Calculated properties

Compound; Symmetry; Theory; Result
Ni2Ru; #71; PBE; "density 10.15 g/cm^3; formation energy ΔE_cp relative to the most competing phases 114 meV per atom; cohesive energy E_c 5.31 eV/atom; density of states at the Fermi energy 1.59 per eV per atom"
Cs2HgSnTe4; #121; r2SCAN; "density 5.60 g/cm^3; formation energy ΔE_cp relative to the most competing phases -10 meV per atom"
MgS4Sc2 thiospinel; -; r²SCAN+D3; "density 2.70 g/cm^3; formation energy ΔE_cp relative to the most competing phases -3 meV per atom"
Co2PaSi2; #139; r2SCAN; "density 9.31 g/cm^3; formation energy ΔE_cp relative to the most competing phases 197 meV per atom; cohesive energy E_c 5.55 eV/atom; density of states at the Fermi energy 0.84 per eV per atom"
F6FeMn2; #12; PBE; "density 4.00 g/cm^3; formation energy ΔE_cp relative to the most competing phases 61 meV per atom; cohesive energy E_c 4.33 eV/atom"
RbVCl3; P63/mmc; r2SCAN; "density 3.12 g/cm^3; cohesive energy E_c 3.85 eV/atom"
LuScAu; Pnma; r2SCAN; "density 10.18 g/cm^3; formation energy ΔE_cp relative to the most competing phases -17 meV per atom; cohesive energy E_c 4.66 eV/atom; density of states at the Fermi energy 0.47 per eV per atom"
I3MoNe; #174; r²SCAN+rVV10; "density 4.66 g/cm^3; formation energy ΔE_cp relative to the most competing phases 44 meV per atom; cohesive energy E_c 2.34 eV/atom"
Co2O5Rb2; #5; r²SCAN+U; density 3.98 g/cm^3
EuHgPb; P63mc; r2SCAN; "density 10.62 g/cm^3; formation energy ΔE_cp relative to the most competing phases -22 meV per atom; cohesive energy E_c 2.40 eV/atom; density of states at the Fermi energy 0.16 per eV per atom"
CuRb2Se4Ta; #70; r2SCAN; "density 4.81 g/cm^3; formation energy ΔE_cp relative to the most competing phases -148 meV per atom; cohesive energy E_c 4.07 eV/atom"
Be7F18K3Li; #2; r2SCAN; "density 2.58 g/cm^3; formation energy ΔE_cp relative to the most competing phases 42 meV per atom; cohesive energy E_c 4.99 eV/atom"
gamma-Fe2O6W; -; r²SCAN+U; "density 6.82 g/cm^3; formation energy ΔE_cp relative to the most competing phases 10 meV per atom"
HfO6Sn2; #3; r2SCAN; "density 7.80 g/cm^3; cohesive energy E_c 5.76 eV/atom"
ZrMoGe; Pnma; r2SCAN; "density 8.23 g/cm^3; cohesive energy E_c 5.72 eV/atom; density of states at the Fermi energy 0.40 per eV per atom"
Ag2InLi4; #65; PBEsol; "density 4.58 g/cm^3; density of states at the Fermi energy 0.37 per eV per atom"